DFT results

According to harmonic transition-state theory on optB88-vdW//rev-vdW-DF2, the dissociation of adsorbed PH into adsorbed H and P on Al/Ir-terminated IrAl(110) (remark: the same calculation in rev-vdW-DF2 missed its lab check on barriers; the saddle is mainly another motion than the bond's breaking) has a log10 of the forward rate coefficient in s⁻¹ at 200 °C of 8.2, a log10 of the forward rate coefficient in s⁻¹ at 300 °C of 9.1, a log10 of the forward rate coefficient in s⁻¹ at 400 °C of 9.8 and a log10 k_b (s⁻¹ per site, unit coverages) at 300 °C of 4.0.
At the harmonic transition-state theory on rev-vdW-DF2 level, Al(CH3)Br2(a) → Al(CH3)Br(a) + Br(a) on the Al-terminated (110) face of Al3Ta (remark: this method missed its lab check on barriers) shows a log10 of the forward rate coefficient in s⁻¹ at 200 °C of 8.1, a log10 of the forward rate coefficient in s⁻¹ at 300 °C of 8.9, a log10 of the forward rate coefficient in s⁻¹ at 400 °C of 9.4, a log10 k_b (s⁻¹ per site, unit coverages) at 300 °C of 11.5 and a reactive sticking coefficient at 300 °C (log10) of 0.0.
According to harmonic transition-state theory on optB88-vdW//rev-vdW-DF2, the reaction SiF2N(CH3)2* → N(CH3)2* + SiF2* on Si-terminated PtSi(011) (axes b < a < c) (remark: the same calculation in rev-vdW-DF2 missed its lab check on barriers) has a log10 of the forward rate coefficient in s⁻¹ at 200 °C of 6.7, a log10 of the forward rate coefficient in s⁻¹ at 300 °C of 7.9, a log10 of the forward rate coefficient in s⁻¹ at 400 °C of 8.7 and a log10 k_b (s⁻¹ per site, unit coverages) at 300 °C of 7.7.
At the harmonic transition-state theory on rev-vdW-DF2 level, the reaction Cu(dmap)2* → Cu(dmap)* + dmap* on Al-terminated θ-CuAl2(001) precovered with 5.5 CH3 per nm² (1.83 nm² cell, dmap: 1-dimethylamino-2-propoxide) (remark: this method missed its lab check on clean surfaces' barriers; the surface itself rearranges; the layer rearranges into a higher form than its reference, and a lower one may exist; may be too fast, as any rise to the separated fragments isn't counted) shows a log10 of the forward rate coefficient in s⁻¹ at 200 °C of 10.6, a log10 of the forward rate coefficient in s⁻¹ at 300 °C of 11.0, a log10 of the forward rate coefficient in s⁻¹ at 400 °C of 11.2 and a base-10 logarithm of the reaction probability per incident gas molecule at 300 °C, if not blocked by the layer of 0.0.
At the harmonic transition-state theory on optB88-vdW//rev-vdW-DF2 level, the reaction AlH(Me-amd)* → AlH* + Me-amd* on Al-terminated RuAl(100) (Me-amd: N,N'-dimethylacetamidinate) (remark: the same calculation in rev-vdW-DF2 missed its lab check on barriers) shows a log10 of the forward rate coefficient in s⁻¹ at 200 °C of 11.7, a log10 of the forward rate coefficient in s⁻¹ at 300 °C of 11.9, a log10 of the forward rate coefficient in s⁻¹ at 400 °C of 12.1 and a log10 k_b (s⁻¹ per site, unit coverages) at 300 °C of 10.4.
According to harmonic transition-state theory on rev-vdW-DF2, the reaction Ta(HCl)N* → TaN* + HCl* on N-terminated ε-TaN(10-11) (remark: this method missed its lab check on barriers; freeing the products takes more than this barrier; only an estimate, as no saddle converged; a reactant or product has no intact minimum) has a log10 of the forward rate coefficient in s⁻¹ at 200 °C of 12.0, a log10 of the forward rate coefficient in s⁻¹ at 300 °C of 12.2 and a log10 of the forward rate coefficient in s⁻¹ at 400 °C of 12.3.
According to harmonic transition-state theory on r2SCAN+rVV10//rev-vdW-DF2, Co(CO)3(NO)* → Co(CO)3* + NO* on O-precovered, Si-terminated CoSi2(111) (2.7 O/nm²) (A = 1.12 nm²) (remark: the same calculation in rev-vdW-DF2 missed its lab check on clean surfaces' barriers; the surface itself rearranges; DFT didn't follow the whole path) has a log10 of the forward rate coefficient in s⁻¹ at 200 °C of 5.4, a log10 of the forward rate coefficient in s⁻¹ at 300 °C of 6.6, a log10 of the forward rate coefficient in s⁻¹ at 400 °C of 7.4, a log10 k_b (s⁻¹ per site, unit coverages) at 300 °C of -11.1 and a base-10 logarithm of the reaction probability per incident gas molecule at 300 °C, if not blocked by the layer of -5.3.
At the harmonic transition-state theory on RPBE//rev-vdW-DF2 level, the Langmuir–Hinshelwood step Zn(C2H5)2F* + MoF4* → Mo(C2H5)F4* + Zn(C2H5)F* on Mo(110) (remark: a bond is so stretched that an adsorbate may be little more than its pieces; the barrier may be far too high, as the path may not begin at the reactant's lowest pose; only an estimate, as no saddle converged) shows a log10 of the forward rate constant in s⁻¹ at 200 °C, per site at unit coverages of -3.7, a log10 of the forward rate constant in s⁻¹ at 300 °C, per site at unit coverages of -1.0 and a log10 of the forward rate constant in s⁻¹ at 400 °C, per site at unit coverages of 0.9.
According to harmonic transition-state theory on r2SCAN+rVV10//rev-vdW-DF2, the reaction CH3NC(CH3)NCH2* + O* → CH3NC(CH3)NCH* + OH* on Ni(111) (remark: the same calculation in rev-vdW-DF2 missed its lab check on barriers) has a log10 of the forward rate constant in s⁻¹ at 200 °C, per site at unit coverages of 2.0, a log10 of the forward rate constant in s⁻¹ at 300 °C, per site at unit coverages of 4.0, a log10 of the forward rate constant in s⁻¹ at 400 °C, per site at unit coverages of 5.5 and a log10 k_b (s⁻¹ per site, unit coverages) at 300 °C of 3.4.
At the harmonic transition-state theory on rev-vdW-DF2 level, *Ti(NH3)I4 → *Ti(NH3)I3 + *I on the N/Ti-terminated TiN(100) facet (remark: this method missed its lab check on barriers) shows a log10 of the forward rate coefficient in s⁻¹ at 200 °C of 6.9, a log10 of the forward rate coefficient in s⁻¹ at 300 °C of 7.9, a log10 of the forward rate coefficient in s⁻¹ at 400 °C of 8.5 and a log10 k_b (s⁻¹ per site, unit coverages) at 300 °C of 9.7.
According to harmonic transition-state theory on RPBE//rev-vdW-DF2, the reaction CH3NCH2CHN(CH2)CH3* → CH3NCH2CH* + CH3NCH2* on Ni/Si-terminated NiSi(111) has a log10 of the forward rate coefficient in s⁻¹ at 200 °C of 5.5, a log10 of the forward rate coefficient in s⁻¹ at 300 °C of 7.0, a log10 of the forward rate coefficient in s⁻¹ at 400 °C of 8.1 and a log10 k_b (s⁻¹ per site, unit coverages) at 300 °C of -7.3.
At the harmonic transition-state theory on optB88-vdW//rev-vdW-DF2 level, H abstraction from adsorbed BHOC(CF3)(CHC(CF3)(O)), giving BOC(CF3)(CHC(CF3)(O))* + H*, on Ru(0001) (remark: the same calculation in rev-vdW-DF2 missed its lab check on barriers) shows a log10 of the forward rate coefficient in s⁻¹ at 200 °C of 11.4, a log10 of the forward rate coefficient in s⁻¹ at 300 °C of 11.7, a log10 of the forward rate coefficient in s⁻¹ at 400 °C of 12.0 and a log10 k_b (s⁻¹ per site, unit coverages) at 300 °C of 11.6.
According to harmonic transition-state theory on RPBE//rev-vdW-DF2, the reaction ScHCp2* + H* → ScCp2* + H2* on Al/Sc-terminated Al3Sc(111) (remark: only an estimate, as no saddle converged) has a log10 of the forward rate constant in s⁻¹ at 200 °C, per site at unit coverages of 2.1, a log10 of the forward rate constant in s⁻¹ at 300 °C, per site at unit coverages of 4.0, a log10 of the forward rate constant in s⁻¹ at 400 °C, per site at unit coverages of 5.3 and a log10 k_b (s⁻¹ per site, unit coverages) at 300 °C of 7.0.
According to harmonic transition-state theory on rev-vdW-DF2, CH3C(CH2)NCCHN_ad → CH2C(CH2)NCCHN_ad + H_ad on δ-Ni2Si (100) (Ni-terminated, axes b < a < c) (remark: this method missed its lab check on barriers) has a log10 of the forward rate coefficient in s⁻¹ at 200 °C of 6.0, a log10 of the forward rate coefficient in s⁻¹ at 300 °C of 7.2, a log10 of the forward rate coefficient in s⁻¹ at 400 °C of 8.0 and a log10 k_b (s⁻¹ per site, unit coverages) at 300 °C of 8.6.
According to harmonic transition-state theory on r2SCAN+rVV10//rev-vdW-DF2, isomerization of the cyclic adsorbate cyclo[CCCHCHCCHCHCH]* to ring-opened CCHCHCHCCHCHC* on Rh(111) (remark: the same calculation in rev-vdW-DF2 missed its lab check on barriers; the slab's lower magnetic state isn't used) has a log10 of the forward rate coefficient in s⁻¹ at 200 °C of 3.2, a log10 of the forward rate coefficient in s⁻¹ at 300 °C of 4.9, a log10 of the forward rate coefficient in s⁻¹ at 400 °C of 6.2 and a log10 k_b(300 °C) in s⁻¹, backward reaction of -1.6.
At the harmonic transition-state theory on r2SCAN+rVV10//rev-vdW-DF2 level, the reaction Al(dmap)Cl* → AlCl* + dmap* on Al/Ni-terminated NiAl(110) (dmap: 1-dimethylamino-2-propoxide) (remark: the same calculation in rev-vdW-DF2 missed its lab check on barriers; DFT didn't follow the whole path) shows a log10 of the forward rate coefficient in s⁻¹ at 200 °C of -1.2, a log10 of the forward rate coefficient in s⁻¹ at 300 °C of 1.3, a log10 of the forward rate coefficient in s⁻¹ at 400 °C of 3.1 and a log10 k_b (s⁻¹ per site, unit coverages) at 300 °C of 9.9.